Calculated properties

Formula & System & Theory & Remark & Result \\
\hline
atomic N adsorbate on a bare monoclinic WO$_3$(001) slab & areal density of adsorbates: 0.92 nm⁻² & r²SCAN+rVV10 & at best metastable, as a reacted form is lower in r2SCAN+rVV10 & shortest bond from adsorbate N to surface W 1.98 Å; shortest bond from adsorbate N to surface O 1.29 Å \\
SiMe3(NMe2) adsorbed on bare WC(0001), ending in W & undissociated, 1.14 molecules/nm² & rev-vdW-DF2 & at best metastable, as a reacted form is lower in r2SCAN+rVV10 & shortest bond from adsorbate N to surface W 2.45 Å \\